Computed values

At the DFT-LDA level, a sheet of TiMoS4 [Cm] (1 layer) shows an electronic DOS in a window of about ±0.2 eV centered on the Fermi energy of 0.561 states/eV per atom.